First-principles data

r²SCAN run on Ge2IrPtSi2 in R-3m, biaxial ε_∥ = -1.2%, (0001) plane (remark: doubtful) finished: total energy per atom referenced to zero strain = 2.874 meV/atom
SCAN run on HfZrN2 in C2/m finished: computed energy band gap = 0.0 eV
PET-MAD-S 1.6 (machine-learned potential) run on AlCLa in Cmcm (remark: without LO-TO splitting) finished: maximum zone-center phonon frequency (no LO-TO splitting) = 637 cm⁻¹
HSE run on Y3PdIn5 in P-62m, +1.5% uniaxial strain along [1-100], other dimensions held finished: computed energy band gap = 0.0 eV
HSE run on Co4MnPt in Cmmm finished: E_f = -0.3 eV per atom
r²SCAN run on CdCsF5Rb2 in Immm, biaxial ε_∥ = -0.75%, (100) plane finished: total energy per atom referenced to zero strain = 0.853 meV/atom, average in-plane normal stress (+ tensile, − compressive) = -0.609 GPa
TM run on As4Ca2Ir3 in P4mm finished: computed energy band gap = 0.0 eV
GGA-PBEsol run on NbSiV2 in Ama2, biaxial ε_∥ = +1%, (100) plane finished: computed energy band gap = 0.0 eV